Calculated properties

crystal	system	method	remark	energy of the adsorbed products relative to the separated reactants [eV]	ΔE$_r$ for non-interacting reactants going to non-interacting products [eV]
amorphous WO3 with 4.1 OH per nm² (a model of tungsten's native oxide)	reaction O-H* + MoO2Cl2 → O-MoO2Cl* + HCl at a full inhibitor layer of butylphosphonic acid (bound by BuPO3H2 + OH* → PC4H10O3* + H2O; 1.4 per nm²), less one molecule per cell,, 1.46 nm² cell	rev-vdW-DF2//r2SCAN+rVV10	not checked against measurements; one patch of a glass that a learned potential made	-0.28	-0.12